First-principles data

lanthanum chromium oxide (La6CrO12) (space group R-3, no. 148); r2SCAN; Cr–O nearest-neighbor distance 1.87 Å; La–O nearest-neighbor distance 2.32 Å